Computed values

crystal & system & functional & remark & reactive adsorption energy from the gas (negative if exothermic) [eV] \\
\hline
hexafluoroacetylacetone (enol) adsorbed on Si(100)-(2×1), with one NH2 and one H on each dimer, and every NH2 on the same side of the row & coverage 0.85 per nm², reacted: 1 of its O on 1 Si, 1 of its C on 1 Si, inserted into a surface bond, and in the surface 1 Si-Si bond opened & HSE06-D3//r²SCAN+rVV10 & not checked against measurements; other products may be lower & -1.56 \\
SiH3(NMe2) adsorbed on bare diamond(100), with symmetric dimers (2×1) & coverage 0.99 per nm², reacted: split into SiH2 (on C), H (on C) and C2H6N (on C), 1 Si-H and 1 Si-N bonds opened & r²SCAN+rVV10 & this method missed its lab check; other products may be lower & -5.01 \\